Calculated properties

When Hf3C2N (space group P-3m1, trigonal) is calculated with DFT (LDA), the density of states within about 0.2 eV of the Fermi level is 0.161 states/eV per atom.
We ran r2SCAN+rVV10+SOC on AuPd2Zn (space group I4/mmm, tetragonal) and found that its density of states within about 0.2 eV of the Fermi level is 0.263 states/eV per atom and its mean Fermi velocity is 8.731 10⁵ m/s.
When ZnSc4C2S (space group P-6m2, hexagonal) is calculated with DFT (r2SCAN), the density of states within about 0.2 eV of the Fermi level is 0.667 states/eV per atom.
We ran DFT (LDA) on W2V3 (space group Fmmm, orthorhombic) (lattice parameters set to Ta2V3 values) and found that its density of states within about 0.2 eV of the Fermi level is 1.105 states/eV per atom.
When TiTa (space group P4/mmm, tetragonal) is calculated with DFT (LDA), the density of states within about 0.2 eV of the Fermi level is 1.947 states/eV per atom and the mean Fermi velocity is 3.864 10⁵ m/s.
We ran DFT (r2SCAN) on LaPd4Zn (space group Cmmm, orthorhombic) (biaxially strained by -4.5% in the (100) plane, cell otherwise fixed) and found that its density of states within about 0.2 eV of the Fermi level is 0.310 states/eV per atom, its energy relative to the unstrained cell is 79.49 meV/atom and its mean in-plane stress, positive in tension is -17.67 GPa.
We ran DFT (LDA) on CuMn2SnO6 (space group R3, rhombohedral) and found that its density of states within about 0.2 eV of the Fermi level is 0.417 states/eV per atom, its spin polarisation near the Fermi level is 90.01 % and its largest spin moment on one atom is 3.537 μB.
When BaAgAl (space group P4/nmm, tetragonal) (lattice parameters set to BaAgSn values) is calculated with PBEsol+D3(BJ), the density of states within about 0.2 eV of the Fermi level is 1.021 states/eV per atom.